DFT results

crystal  symmetry  system  functional  ΔE_sub [eV]
Ta4MoSe10  Cm, #8  point defect Bi_Ta (site 3 of 4), on 1 of 12 sublattice sites  r2SCAN+D3(BJ)  3.98